## substitutional C on the Si site near the SiO2/4H-SiC(11-20) interface, 2.1 Å into the amorphous SiO2 from interface 2, at a site bonded to 4 O
HISS results
remark: one site in one model; not converged with the cell's size; the same calculation in HSE06 missed its lab check
E_t − E_v (+2/+1), 4H-SiC: 0.80 eV